First-principles data

r²SCAN with HSE06 band edges predicts that Ni incorporated on the Ga sublattice in Ga$_2$AlN$_3$ (Imm2) has a (2+/1+) charge transition level above the VBM of 0.06 eV, a (2+/1+) charge transition level below the CBM of 3.70 eV, a (1+/0) charge transition level above the VBM of 0.56 eV, a donor ionization energy (1+/0) of 3.20 eV, an acceptor ionization energy (0/1-) of 2.31 eV and a (0/1-) charge transition level below the CBM of 1.45 eV.